Simulation summary

formula & symmetry & system & method & remark & result & lab value \\
\hline
PdTeO3 & P21/m & - & r2SCAN+rVV10 & - & energy at which optical absorption first reaches 10 per micrometre 2.070 eV; optical reflectance for 589 nm light 25.40 %; real part of the complex refractive index at 589 nm 2.929; extinction coefficient at 589 nm 0.517; real part of the complex refractive index at 193 nm 1.931; extinction coefficient at 193 nm 1.369 & - \\
Pb2HgZnS4 & R3m & - & DFT-HSE06 & - & calculated E_g 1.5 eV & - \\
NbAl3 intermetallic & Pm-3m, cubic & - & DFT-PBEsol & - & ΔE_f -0.3 eV atom⁻¹ & NbAl3 (I4/mmm): formation enthalpy -28.4 kcal/mol (298 K) \\
ordered Ba0.5Sr0.5ZrAs2O8 & C2/m, monoclinic & sheared by +2.4% between the [010] and [001] axes & DFT-HSE06 & - & calculated minimum direct band gap 5.514 eV & - \\
AgClRaS & P4/nmm, tetragonal & - & DFT-PBEsol & - & elastic constant C13 35.96 GPa; elastic constant C33 62.63 GPa; elastic constant C44 19.61 GPa; Hill-averaged Poisson ratio 0.337; v_L (polycrystal) 3.143 km s⁻¹; speed of sound (shear waves, polycrystal) 1.560 km s⁻¹ & - \\
magnesium vanadium fluoride MgVF6 & Fm-3m, cubic & - & DFT-PBEsol & - & average volume per atom 14 Å³ per atom & - \\
barium cobalt copper nitride Ba2CoCuN2 & Pmmm, orthorhombic & - & DFT-PBEsol & - & unit-cell parameter a 3.552 Å; b-axis length 3.713 Å; lattice constant c 8.346 Å; density ρ 6.413 g/cm^3; average nearest-neighbor distance 2.133 Å & - \\
Pt7Pd intermetallic & Fm-3m, cubic & (001)-plane biaxial strain: +1.5% & LAK & - & density of states N(E) averaged over approximately E_F ± 0.2 eV 1.834 states/eV per atom & - \\
SbBSe & R-3m & +4.5% biaxial strain in the (0001) plane & r2SCAN+rVV10 & - & unit-cell parameter a 3.635 Å; lattice constant c 32.08 Å; density ρ 5.742 g/cm^3; average nearest-neighbor distance 2.526 Å; minimum first-shell distance around Se 2.737 Å; longest Se bond length in the first coordination shell 2.737 Å & - \\
Co2Pd2Pt & I4mm & on the lattice of Co2Pd2Ni & DFT-PBEsol & - & average nearest-neighbor distance 2.480 Å; average Pt-site bond length (12 nearest neighbors) 2.627 Å & - \\
NbSn2Te3SSe2 & Cm & - & r2SCAN+D3(BJ) & - & ΔE_f -0.4 eV atom⁻¹ & - \\
Ag4Au4Al intermetallic & Cm, monoclinic & - & mTASK & - & calculated E_g 0.0 eV & - \\
TaMnCo2 intermetallic & P4/mmm, tetragonal & all spins aligned parallel & DFT-PBEsol & - & net spin moment 0.5 μB per atom & - \\
silver indium antimonide Ag4In3Sb & Cmmm, orthorhombic & - & DFT-PBEsol & - & average volume per atom 22 Å³ per atom & - \\
S4Se2TaW2 & P3m1, trigonal & (0001)-plane biaxial strain: +2.25% & r2SCAN+D3(BJ) & - & density of states N(E) averaged over approximately E_F ± 0.2 eV 0.269 states/eV per atom; strain-induced change in total energy 15.96 meV atom⁻¹; mean biaxial stress (tension positive) 5.633 GPa & - \\
calcium indium germanide Ca3In2Ge4 & C2/m, monoclinic & - & MS-B86bl & doubtful: it includes the strain energy of another functional's geometry & ΔE_f -0.4 eV atom⁻¹ & - \\
magnesium tin oxide Mg2SnO3 & P2/m, monoclinic & - & DFT-HSE06 & - & energy at which optical absorption first reaches 10 per micrometre 1.024 eV; optical reflectance for 589 nm light 18.06 %; real part of the complex refractive index at 589 nm 2.443; extinction coefficient at 589 nm 0.267; real part of the complex refractive index at 193 nm 1.936; extinction coefficient at 193 nm 0.994 & - \\
tin hafnium oxide Sn3HfO8 & C222, orthorhombic & - & BLYP & - & conduction-band effective mass 0.33 mₑ & - \\
Y5TiZn6 intermetallic & Immm, orthorhombic & - & DFT-r2SCAN & - & ΔE_f -0.3 eV atom⁻¹ & - \\
LaLuSi2 & Amm2 & - & DFT-r2SCAN & - & average volume per atom 23 Å³ per atom & - \\
NbCo2Al6 intermetallic & Fmmm, orthorhombic & - & MACE-MPA-0 (machine-learned potential) & - & ΔE_f -0.3 eV atom⁻¹ & - \\
copper magnesium germanide Cu6MgGe & Amm2, orthorhombic & - & DFT-r2SCAN & - & calculated E_g 0.0 eV & - \\
ordered Cd0.6Zn0.4Se & Imm2, orthorhombic & - & WC & doubtful: it includes the strain energy of another functional's geometry & ΔE_f -0.6 eV atom⁻¹ & - \\
La2Ni4ZnAl3 intermetallic & P-4m2, tetragonal & - & MVS & - & density of states N(E) averaged over approximately E_F ± 0.2 eV 0.794 states/eV per atom & - \\